Computed values

PBE+U predicts that MnV2O5 [P-1] has an E_form of -2.35 eV per atom. DFT (r2SCAN) predicts that Ti2NiZnC2 [P4mm] has an E_form of -0.59 eV per atom.